Computed values

crystal  space group  functional  formation energy from the elements [eV/atom]
ZrGeO4  Pmn21  SevenNet-0+D3(BJ) (machine-learned potential)  -2.52
gadolinium niobate (GdNbO4)  C2/c  PBE+U  -3.53